unsupported (100) nanosheet comprising 6 cationic layers of orthorhombic Pca21-HfO₂, bulk spontaneous polarization along [001], 1×2 surface supercell, clean faces / one-shot HSE06 on r2SCAN+rVV10 orbitals and geometries (remark: not checked against measurements) / surface energy σ (mean of both faces): 1.53 J m-2 / energy difference E − E_m (m: bulk monoclinic P21/c phase): 474.6 meV per cation / relative energy of the parent bulk polymorph, referenced to bulk monoclinic P21/c: 71.9 meV per cation
a free-standing (111) film of 2 cation layers cut from monoclinic (P21/c) Hf0.5Zr0.5O2, Hf and Zr in alternate planes, with 4 H2O taken up on each face per 49 Å² cell / PBEsol on r2SCAN+rVV10 geometries (remark: the same calculation in r2SCAN+rVV10 missed its lab check) / surface energy σ (mean of both faces, relative to the crystal and free H2O at 0 K): -0.24 J m-2 / ΔE per adsorbed H₂O with respect to the clean film (negative when adsorption is favored): -1.187 eV
isolated Al₂O₃(001) slab of 7 cation layers built from the θ phase (C2/m), clean slab, indexed to a 11.8 × 2.9 × 5.6 Å bulk cell / HSE06 on r2SCAN+rVV10 geometries (remark: not checked against measurements) / surface energy σ (mean of both faces): 1.75 J m-2 / energy relative to the bulk α (corundum, R-3c) phase: 311.6 meV per cation / energy of the crystal that it was cut from relative to the bulk α (corundum, R-3c) phase: 44.9 meV per cation / vacuum-level difference ΔE_vac between the two sides (absolute value): 1.81 eV
substrate-free ZrO₂ film 8 cation layers thick, cut parallel to the (100) plane of the tetragonal P42/nmc crystal, indexed in a 3.6 × 3.6 × 5.2 Å basis, double-sided replacement of oxygen with NH, 1 per side per 37 Å² cell / LDA on r2SCAN+rVV10 geometries (remark: not checked against measurements; it may have no barrier to the lower form; only metastable) / surface energy σ (mean of both faces, relative to the crystal and free NH3 and H2O at 0 K): 2.11 J m-2 / energy above the monoclinic bulk (space group P21/c), with NH₃ and H₂O referenced to the free molecules at 0 K: 671.2 meV per cation
VSi₂ (space group P6₂22), (20-21) facet, outer planes as cut: VSi2/V/Si2/Si at depths of 0.0/0.6/0.7/1.2 Å / rev-vdW-DF2 (remark: not checked against measurements) / surface energy σ: 2.50 J m-2
freestanding anatase (I41/amd) TiO₂ (110) slab with 6 cation layers, uncovered surfaces / LDA on r2SCAN+rVV10 geometries (remark: not checked against measurements) / surface energy σ (mean of both faces): 1.37 J m-2 / vacuum-level difference ΔE_vac between the two sides (absolute value): 0.00 eV
(-201)-oriented freestanding β-Ga₂O₃ (C2/m) film 8 cation layers thick, clean slab, indexed to a 12.2 × 3.0 × 5.8 Å bulk cell / PBEsol on r2SCAN+rVV10 geometries (remark: not checked against measurements) / surface energy σ (mean of both faces): 0.92 J m-2 / energy relative to the bulk β (C2/m) phase: 160.6 meV per cation / vacuum-level difference ΔE_vac between the two sides (absolute value): 0.00 eV
Ni₂Si (space group Pnma), (101) facet, outer planes as cut: Si/Ni/Ni/Si at depths of 0.0/0.3/1.1/1.4 Å, axes: 5.0 × 3.7 × 7.0 Å / r2SCAN+rVV10//rev-vdW-DF2 (remark: not checked against measurements) / surface energy σ (at mid-range chemical potentials): 2.74 J m-2
TiSi (space group Pnma), (111) surface, outer planes as cut: Ti/Ti/Si/Ti at depths of 0.0/0.3/0.5/0.7 Å, axes: 6.5 × 3.6 × 5.0 Å / r2SCAN+rVV10//rev-vdW-DF2 (remark: not checked against measurements) / surface energy σ (at mid-range chemical potentials): 2.98 J m-2